Simulation summary

When the reaction O-H* + O-AlMe(OiPr)* → (O)2Al(OiPr)* + CH4 (later ligand exchange; following O-H* + AlMe2(OiPr) → O-AlMe(OiPr)* + CH4; the grafted Al is bonded to one O and one OH of the surface) on amorphous SiO2 surface with an OH density of 4.1 nm⁻² (1.45 nm² cell) is calculated with ωB97M-V//r²SCAN+rVV10 with a CCSD(T) cluster correction (remark: r2SCAN+rVV10 missed its lab check on barriers; a higher saddle may lie on the way; one patch of a glass that a learned potential made), the energy barrier is 1.00 eV. When the etch step (*Ge)(*Si)SiF2 + HF(g) → (*Ge)SiF3 + *SiH (HF breaking the Si-Si back bond; once the site has reacted with 1 F2; Ge in place of one of the site's Si neighbours) on Si(100)-(2×1), with one F on each dimer atom (1.18 nm² cell) is calculated with RPBE//r²SCAN+rVV10 (remark: r2SCAN+rVV10 missed its lab check on barriers), the forward barrier from the adsorbed state is 1.34 eV, the transition-state energy relative to the separated reactants is 1.43 eV, the Ea,rev is 2.21 eV and the overall activation energy (maximum energy increase from any state to any subsequent state) is 1.43 eV.